First-principles data

- Zr5ZnSn3 (P63/mcm), (0001) surface: r2SCAN meta-GGA work function φ 3.43 eV
- Ca3CoRhO6 (R-3c, #167), (01-12) surface: r2SCAN meta-GGA surface energy per unit area 1.14 J m⁻²